Computed values

We ran vdW-DF-cx on Hf2CaBaO6 [P4/mmm] and found that its calculated band gap is 3.60 eV.